{"formula": "LiTaO3", "sg": "R3c", "case": "LiNbO3-type structure, in hydrostatic tension", "xc": "r²SCAN", "energy change ΔE from the unstrained state at 6% average linear strain [meV/atom]": 93.9, "energy change ΔE from the unstrained state at 8% average linear strain [meV/atom]": 140.2}
{"formula": "amorphous InGaZnO4 of low density (5.53 g/cm³)", "case": "In atom (neighbours O at 2.03, 2.10, 2.13 and 2.18 Å; H at 1.94 Å; nearest metal In at 3.21 Å; 1.94 Å from the defect) at an O vacancy holding one H (charge -1; as H on metal; the missing O was bonded to 3 In and 1 Zn; nearest metals In at 1.7 Å, Zn at 2.0 Å, In at 2.5 Å, In at 2.7 Å and In at 2.8 Å)", "xc": "r²SCAN", "remark": "such values missed their lab check, which had only other elements; a learned potential made the glass; it may ionize in a larger cell; metals trap two of the electrons, and in HSE06 such forms are almost never as stable as charge +1", "¹¹⁵In quadrupolar coupling constant C_Q [MHz]": 214, "asymmetry parameter η of the electric field gradient tensor": 0.67}
{"formula": "W(110) (clean surface)", "case": "Mo atom (bonded to 6 C) of intact adsorbed Mo(CO)6, surface coverage 0.88 nm⁻²", "xc": "PBEsol ΔSCF on r2SCAN+rVV10 geometries", "remark": "its lab check passed, but had no case like this; its calibration, in a metal, may not carry over; at best metastable, as a reacted form is lower; less sure for a transition metal in a compound", "Mo 3d5/2 core-electron binding energy (CEBE) from EF on a scale anchored to one measured line [eV]": 227.85}
{"formula": "O vacancy with 2 N in place of 2 O beside it near the interface of amorphous Al2O3 on bixbyite In2O3(001)", "case": "a-Al2O3 side of interface 1, d = 0.1 Å", "xc": "r²SCAN", "remark": "one site in one model; a nearby site is lower; a lower state of another sort isn't counted; a lower structure may be missing; includes a wider rearrangement of the stack; not checked against measurements", "passivation reaction energy (negative if exothermic) exchanging atoms with N2 molecules and O2 molecules (Fermi level at mid-gap of bixbyite In2O3) [eV]": 8.47}
{"formula": "lone Al atom on a substrate-free h-BN monolayer having a divacancy", "xc": "rev-vdW-DF2 on r2SCAN+rVV10 geometries", "remark": "the same calculation in r2SCAN+rVV10 missed its lab check", "E_sheet + E_free atom − E_sheet+atom at the most stable site [eV]": 7.65, "energy relative to an adatom on the pristine sheet at its deepest site [eV]": -7.33}
{"formula": "Cl-for-O substitution in amorphous Ga-Zn oxide with 2 Ga to every 1 Zn", "case": "O site, d(Ga–O) = 1.87, 1.90, 1.94 Å in the defect-free cell", "xc": "r²SCAN", "remark": "a learned potential made the glass; not checked against measurements; one site in one model", "E_CBM - E(+/−) [eV]": -0.38}
{"formula": "diamond cubic Si", "sg": "Fd-3m", "case": "S on Si's site next to Se on Si's site, charge +2, atom: Si with 1 S at 2.28 Å and 3 Si at 2.33 to 2.37 Å, 2.3 Å from the defect", "xc": "HSE06 ΔSCF on r2SCAN geometries", "remark": "such values missed their lab check; one k-point can split like atoms by about 0.3 eV; the frozen core may make Si's shifts 10 to 20% too large", "ΔEB(Si 2p) relative to the perfect crystal [eV]": 1.47}
{"formula": "ordered Hf0.5Zr0.5O2", "sg": "Pc", "case": "v_O-v_O pair, polar orthorhombic phase, Hf and Zr in alternate (001) planes, charge 0, on the O site with 2 Hf at 2.12 to 2.24 Å and 2 Zr at 2.15 to 2.26 Å, atom: Hf with 5 O at 2.07 to 2.18 Å, 2.1 Å from the defect", "xc": "r2SCAN ΔSCF", "remark": "such values missed their lab check, which had only other elements; the frozen core may make Hf's shifts 10 to 20% too large", "ΔEB(Hf 4f) relative to the perfect crystal [eV]": -0.92, "initial-state term of ΔEB(Hf 4f) (defective minus perfect crystal) [eV]": -0.30, "ΔEB(Hf 4f) due to final-state effects (vs. the pristine host) [eV]": -0.62}